With DFT (r2SCAN), we obtain for an O atom (bonded to 2 In, 1 Ga and 1 Zn at 1.86 to 2.30 Å) in amorphous InGaZnO₄ quenched at 270 K/ps (quenched sample no. 5, free of defects) (remark: such values missed their lab check; a learned potential made the glass) a ¹⁷O QCC (C_Q) of -2.00 MHz and a quadrupolar asymmetry of 0.60.